At the r²SCAN level, Mg$_{7}$In (Fm-3m) shows a lattice parameter a of 8.975 Å.